Crystal & Space group & Case & Theory & Remark & Result \\
\hline
stannite GaZn$_2$CuSe$_4$ & - & - & r2SCAN & - & lattice thermal conductivity in its best direction at 300 K by the Boltzmann equation in r2SCAN 9.94 W/(m K); mean lattice thermal conductivity with one isotope of each element at 300 K by the Boltzmann equation in r2SCAN 9.59 W/(m K); share of the heat-carrying phonons' scattering that is by four-phonon collisions at 300 K by the Boltzmann equation in r2SCAN 13.2 %; free path beyond which half of the heat is carried at 300 K by the Boltzmann equation in r2SCAN 149.7 nm; lattice thermal conductivity along a at 300 K by the Boltzmann equation in r2SCAN 9.17 W/(m K); lattice thermal conductivity along b at 300 K by the Boltzmann equation in r2SCAN 9.17 W/(m K) \\
BeZnSi2As4 & I-4 & temperature: 300 & Boltzmann equation in PBEsol & - & mean lattice thermal conductivity at 300 K by the Boltzmann equation in PBEsol 34.91 W/(m K); lattice thermal conductivity in its worst direction at 300 K by the Boltzmann equation in PBEsol 31.70 W/(m K); ratio of the best direction's lattice thermal conductivity to the worst's at 300 K by the Boltzmann equation in PBEsol 1.15; mean width of the phonons, as a share of their frequency, at 300 K by the Boltzmann equation in PBEsol 0.40 %; share of the lattice thermal conductivity that is tunnelling between modes at 300 K by the Boltzmann equation in PBEsol 0.00 % \\
ZnHf$_2$N & Cmcm & - & Meep, on r2SCAN & - & contrast of the mask's dense lines 97.3 %; mask's difference in best focus between two pitches 6.0 nm \\
La2BiN & P4/nmm & - & r2SCAN & only rough, in a semimetal & ratio of the second-greatest to the greatest of the three principal plasma energies 0.91 \\
RbCuO2 & Cmcm & - & r2SCAN & - & formation energy -1.11 eV per atom \\
Lu$_2$Ba$_2$O$_5$ & Ima2 & (010) surface & r2SCAN & - & surface energy 1.09 J/m² \\
FeSi-type ZrSb & - & - & Meep, on r2SCAN+rVV10 & - & contrast of the mask's dense lines 92.4 %; mask's difference in best focus between two pitches 9.4 nm \\
GeNbO$_4$ & I4$_1$/amd & - & r2SCAN & - & formation energy -2.15 eV per atom \\
Ga2GeTe & I-42d & - & a photodiode's simulation (drift-diffusion, with HSE06's gap and carriers and r2SCAN's spectrum) & - & photodiode bandwidth 80.07 GHz; bandwidth-efficiency product 64.97 GHz; saturation current density 30645.3 A/cm²; quantum efficiency at 940 nm 81 % \\
LuAuS2 & P63/mmc & - & r2SCAN & - & lattice thermal conductivity in its best direction at 300 K by the Boltzmann equation in r2SCAN 8.65 W/(m K); rise in the lattice thermal conductivity in r2SCAN at 300 K with one isotope of each element 0.49 % \\
cuspidine-type Ga$_2$Gd$_4$O$_9$ & - & - & r2SCAN & - & free path beyond which half of the heat is carried at 300 K by the Boltzmann equation in r2SCAN 54.2 nm; share of the heat-carrying phonons' scattering that is by four-phonon collisions at 300 K by the Boltzmann equation in r2SCAN 7.3 % \\
tetragonal VLaO$_4$ & - & - & r2SCAN+rVV10 & - & shear modulus 34 GPa; Young's modulus 93 GPa \\